Calculated properties

When the neutral point defect V(Cu) in W2RuCuAl4 (Pmm2, no. 25) (32-atom host supercell) is calculated with PBEsol, the density of electronic states g(E) within roughly 0.4 eV on either side of the Fermi level is 0.551 states/eV per atom.
When the point defect W(V) in NbVS5 (P21/m, no. 11) (1 in every 4 substituted) is calculated with r2SCAN+D3(BJ), the density of electronic states g(E) within roughly 0.4 eV on either side of the Fermi level is 0.244 states/eV per atom, the degree of spin polarisation around E_F is 18.69 %, the net μ_spin per cell is 2.405 Bohr magnetons and the maximum spin magnetic moment on a single atom is 1.442 Bohr magnetons.
When the point defect Fe(Mo) (site 2 of 2) in ZrMo2ReS8 (Pmm2, no. 25) (1 in every 4 substituted) is calculated with r2SCAN+D3(BJ), the density of electronic states g(E) within roughly 0.4 eV on either side of the Fermi level is 0.339 states/eV per atom.
When the point defect Pt(Ir) in CaIrO3 (P6322, no. 182) (1 in every 6 substituted) is calculated with LDA, the density of electronic states g(E) within roughly 0.4 eV on either side of the Fermi level is 0.387 states/eV per atom.
When Sr2RhCoSi2 (P-4m2, no. 115) is calculated with r2SCAN, the density of electronic states g(E) within roughly 0.4 eV on either side of the Fermi level is 0.506 states/eV per atom.
When Mn substituting for Mg (next to 5 Au, 3 In and 6 Mg) in Mg4Au3In (R-3m) (25% Mn) is calculated with r2SCAN, the density of electronic states g(E) within roughly 0.4 eV on either side of the Fermi level is 0.315 states/eV per atom, the degree of spin polarisation around E_F is -12.96 %, the net μ_spin per cell is 4.065 Bohr magnetons and the maximum spin magnetic moment on a single atom is 4.177 Bohr magnetons.
We ran PBEsol on HfNb2IrO8 (Cmmm, no. 65) and found that its density of electronic states g(E) within roughly 0.4 eV on either side of the Fermi level is 0.143 states/eV per atom.
We ran HSE03 on Ti3Ta2Nb2N7 (Cm, no. 8) and found that its density of electronic states g(E) within roughly 0.4 eV on either side of the Fermi level is 0.413 states/eV per atom.
We ran PBEsol on Ti2RuFe2IrGa2 (P-4m2, no. 115) and found that its density of electronic states g(E) within roughly 0.4 eV on either side of the Fermi level is 0.772 states/eV per atom, its degree of spin polarisation around E_F is -25.09 % and its maximum spin magnetic moment on a single atom is 0.385 Bohr magnetons.
When Ti substituting for Nb in TaNbWCo9 (C2) (1 in 4) is calculated with PBEsol (remark: doubtful: it relaxed to a cell whose proportions differ from the given one's by over 8%), the density of electronic states g(E) within roughly 0.4 eV on either side of the Fermi level is 0.961 states/eV per atom.
When Sc2Pt4ZnSi3 (P-4m2, no. 115) is calculated with PBEsol, the density of electronic states g(E) within roughly 0.4 eV on either side of the Fermi level is 0.554 states/eV per atom.
We ran rev-vdW-DF2 on the point defect As(Te) (site 5 of 6) in HfMo3Se2Te6 (P3m1, no. 156) (1 in every 24 substituted) and found that its density of electronic states g(E) within roughly 0.4 eV on either side of the Fermi level is 0.313 states/eV per atom.
When SrLaIr4Ge4 (P4/mmm, no. 123) is calculated with PBEsol, the density of electronic states g(E) within roughly 0.4 eV on either side of the Fermi level is 0.379 states/eV per atom.
When a neutral V vacancy in VSiSb (P4/nmm) (24-atom cell) is calculated with r2SCAN, the density of electronic states g(E) within roughly 0.4 eV on either side of the Fermi level is 0.344 states/eV per atom.
We ran HISS on LaFe4Al8 (I4/mmm, no. 139) and found that its density of electronic states g(E) within roughly 0.4 eV on either side of the Fermi level is 0.242 states/eV per atom, its degree of spin polarisation around E_F is -11.79 % and its maximum spin magnetic moment on a single atom is 2.790 Bohr magnetons.
We ran r2SCAN on the point defect Cu(Pd) in Nb2MnPd (P4/mmm, no. 123) (1 in every 8 substituted) and found that its density of electronic states g(E) within roughly 0.4 eV on either side of the Fermi level is 0.732 states/eV per atom.